| formula | system | functional | electron affinity χ [eV] |
|---|---|---|---|
| molybdenum(VI) oxide (MoO3) | freestanding sheet | DFT (LDA) | 7.13 |